Compound & Symmetry & Theory & Remark & Result \\
\hline
EuTl3 & #194 & DFT-r2SCAN & - & nearest neighbours (Tl–Tl) 3.31 Å; nearest neighbours (Eu–Tl) 3.38 Å \\
AgRh(PO4)2 & P-1 & DFT-r2SCAN & - & magnetisation 0.16 T; spin polarisation at Fermi level -69 % \\
C9H3Cl2NO2S & #15 & r²SCAN+rVV10 & - & mean Bader charge (C) 0.37 e; mean Bader charge (H) 0.15 e; mean Bader charge (O) -1.17 e; mean Bader charge (N) -1.32 e; mean Bader charge (S) 0.31 e; mean Bader charge (Cl) -0.21 e \\
C14H11ErN2O11 & #2 & r²SCAN+rVV10 & - & mean electron mass 5.50 electron masses \\
C4H14MnN8O6 & P-1 & r²SCAN+rVV10 & - & elastic constant (C44) 6.5 GPa; elastic constant (C55) 14.5 GPa; elastic constant (C66) 8.0 GPa; elastic constant (C14) -0.2 GPa; elastic constant (C15) -1.2 GPa; elastic constant (C16) -8.5 GPa \\
Sr2Au5Ge & #107 & DFT-r2SCAN & - & states at the Fermi level per eV per atom of its element (Sr 4d) 0.25; states at the Fermi level per eV per atom of its element (Au 5d) 0.059; states at the Fermi level per eV per atom of its element (Ge 4s) 0.076; states at the Fermi level per eV per atom of its element (Ge 4p) 0.38 \\
Sc5Co4Ru & #123 & DFT-r2SCAN & - & interband ε2 (0.5 eV) 40; interband ε2 (0.75 eV) 35; interband ε2 (1 eV) 34; interband ε2 (1.25 eV) 31; interband ε2 (1.5 eV) 23; interband ε2 (2 eV) 17 \\
SrPtWO6 & #149 & DFT-r2SCAN & - & field gradient Vzz (O) 9.38 ×10²¹ V/m²; field gradient's asymmetry (O) 0.24; quadrupole coupling size (O) 5.81 MHz; highest NQR line (O) 1.72 MHz \\
CsTlCdBr4 & #11 & r²SCAN+rVV10 & - & mean Bader charge (Cs) 0.86 e; mean Bader charge (Tl) 0.70 e; mean Bader charge (Cd) 0.98 e; mean Bader charge (Br) -0.63 e \\
La8Ge3Sb3 & C2 & r²SCAN+rVV10 & - & states at the Fermi level per eV per atom of its element (La 5d) 1.26; states at the Fermi level per eV per atom of its element (La 4f) 0.11; states at the Fermi level per eV per atom of its element (Ge 4s) 0.010; states at the Fermi level per eV per atom of its element (Ge 4p) 0.17; states at the Fermi level per eV per atom of its element (Sb 5s) 0.009; states at the Fermi level per eV per atom of its element (Sb 5p) 0.11 \\
Fe3P & I-4 & DFT-r2SCAN & metallic, and in good metals electrons carry most of the heat & bulk over shear modulus 2.43; longitudinal sound speed 6.18 km/s; transverse sound speed 3.18 km/s; mean sound speed 3.57 km/s; Debye temperature 472 K; minimum lattice thermal conductivity 1.4 W/(m K) \\
IrTe2Cl & R3m & r²SCAN+rVV10 & - & nearest neighbours (Te–Cl) 2.40 Å; nearest neighbours (Ir–Te) 2.57 Å \\
Bi3InMo2O12 & #15 & DFT-r2SCAN & - & elastic constant (C46) -1.3 GPa \\
Mg6AuGa & #139 & DFT-r2SCAN & - & electrons per atom (filled shells, Au 5d) 9.8; band centre from the Fermi level (filled shells, Au 5d) -5.12 eV; electrons per atom (filled shells, Ga 4s) 1.8; band centre from the Fermi level (filled shells, Ga 4s) -6.21 eV; electrons per atom (filled shells, Ga 4p) 3.5; band centre from the Fermi level (filled shells, Ga 4p) -2.85 eV \\
LiCd2IO6 & R-3 & DFT-r2SCAN & - & electron density of states mass 0.33 m_e; effective density of conduction states at 300 K 4.8e+18 per cm³; distance to the next conduction band 2.76 eV; hole mass 2.8 m_e; hole density of states mass 4.3 m_e; effective density of valence states at 300 K 2.3e+20 per cm³ \\
C5H4Cl2N2O & #33 & r²SCAN+rVV10 & - & electron mass (along a) 10 m_e; electron mass (along c) 13 m_e; electron mass (along b) 20 m_e \\